Computed values

amorphous-phase InGaZnO4, O atom (bonded to 2 Ga and 1 Zn; 3.02 Å from the defect) at interstitial H (charge +1; as a hydroxyl; nearest metals Ga at 2.4 Å, Zn at 2.6 Å, Ga at 2.6 Å, Ga at 3.1 Å and Zn at 3.1 Å) by r²SCAN (remark: such values missed their lab check; a learned potential made the glass) => NQCC C_Q for ¹⁷O 4.97 MHz, EFG asymmetry parameter η 0.65